DFT results

r2SCAN+rVV10 predicts that Bi1 In1 Sn2 [I4̄2d] has a worst-axis ρ_0λ of 118 ×10⁻¹⁶ Ω m².
r2SCAN meta-GGA gives Ce1 Ga1 Rh1 [Pnma] a worst-axis ρ_0λ of 23.1 ×10⁻¹⁶ Ω m² and a charge-current spin polarization P_j of -39 %.
r2SCAN meta-GGA gives Au2 Ga5 Mg12 [C2/m] a worst-axis ρ_0λ of 27.4 ×10⁻¹⁶ Ω m².
r2SCAN meta-GGA predicts that Co3 Cu2 Ho1 [P6/mmm] has a worst-axis ρ_0λ of 18.6 ×10⁻¹⁶ Ω m².
r2SCAN meta-GGA gives Cd3 F12 K5 [P6̄2m] a worst-axis ρ_0λ of 331 ×10⁻¹⁶ Ω m² and a charge-current spin polarization P_j of -100 %.
r2SCAN meta-GGA gives Ca2 Pd4 Sb3 Sn1 [P4̄m2] a worst-axis ρ_0λ of 17.5 ×10⁻¹⁶ Ω m².
r2SCAN meta-GGA gives Hf8Sb2As [C2/m] a worst-axis ρ_0λ of 35.1 ×10⁻¹⁶ Ω m².
r2SCAN meta-GGA gives Ga1 Ni1 Rh1 V1 [I4̄m2] a worst-axis ρ_0λ of 29.8 ×10⁻¹⁶ Ω m² and a charge-current spin polarization P_j of 63 %.
r2SCAN meta-GGA predicts that S2 Ti1 V1 [Pmma] has a worst-axis ρ_0λ of 51.2 ×10⁻¹⁶ Ω m².
r2SCAN meta-GGA predicts that Al2 Ga2 Zn5 [Imma] has a worst-axis ρ_0λ of 11.7 ×10⁻¹⁶ Ω m².
r2SCAN+rVV10 predicts that Na2MnScTe4 [P2/m] has a worst-axis ρ_0λ of 168 ×10⁻¹⁶ Ω m² and a charge-current spin polarization P_j of 93 %.
r2SCAN meta-GGA predicts that Ag4 Ca1 Mg1 [C2/m] has a worst-axis ρ_0λ of 15.2 ×10⁻¹⁶ Ω m².
r2SCAN meta-GGA gives Ba1 Ir1 O3 [P6₃mc] a worst-axis ρ_0λ of 99.1 ×10⁻¹⁶ Ω m².
r2SCAN meta-GGA gives Ag2 In3 Sc3 [P6̄2m] a worst-axis ρ_0λ of 23.7 ×10⁻¹⁶ Ω m².
r2SCAN+rVV10 predicts that Cu3 La4 Sb8 [I4̄2m] has a worst-axis ρ_0λ of 122 ×10⁻¹⁶ Ω m².
r2SCAN meta-GGA predicts that Au3 Pt1 Y4 [Pmm2] has a worst-axis ρ_0λ of 25.2 ×10⁻¹⁶ Ω m².